Calculated properties

When the gas-phase abstraction Cu(P(CH3)3)(acac) + Cl → Cu(P(CH2)(CH3)2)(acac) + HCl (acac: acetylacetonate) is calculated with transition-state theory with Eckart tunneling on PW6B95-D3(BJ)//ωB97X-D3(BJ) (remark: not checked against measurements; overstated, as the saddle lies below the reactants; the pair may be trapped as a complex), the log10 of the bimolecular rate constant in cm³/(molecule·s) at 100 °C (high-pressure limit) is -9.4, the log10 of the bimolecular rate constant in cm³/(molecule·s) at 200 °C (high-pressure limit) is -9.4, the log10 of the bimolecular rate constant in cm³/(molecule·s) at 300 °C (high-pressure limit) is -9.3 and the log10 of the bimolecular rate constant in cm³/(molecule·s) at 400 °C (high-pressure limit) is -9.3.
When decomposition of Ti(CH3)Cl3* to TiCl3* + CH3* on C54-structured TiSi2(111) with Si termination and a precoverage of 17.6 Ti/nm² (1.36 nm² cell) is calculated with harmonic transition-state theory on rev-vdW-DF2 (remark: this method missed its lab check on clean surfaces' barriers; may be too fast, as any rise to the separated fragments isn't counted), the log10 of the fraction of gas-phase collisions with the surface that lead to reaction at 300 °C is 0.0.